gaseous Se(SiH3)Cl⁺, doublet, cation of: chloro(silyl)selenium by ωB97X-D3(BJ) => Se-Si distance 2.396 Å, Se-Cl distance 2.075 Å, Cl-Se-Si angle 97 degrees